Zr3Bi2Ga (Cmcm) / PET-OMAD-S (machine-learned potential) / volume: 23.0 Å³/atom